Ga2CuSc (R-3m); HSE06 (remark: doubtful: it includes the strain energy of another functional's geometry); ΔH_f -0.43 eV atom⁻¹